Computed values

At the mTASK level, the (100) surface of Ni3Cu [Imm2] (7.4 Å film) shows a net spin moment of 0.51 μB per atom.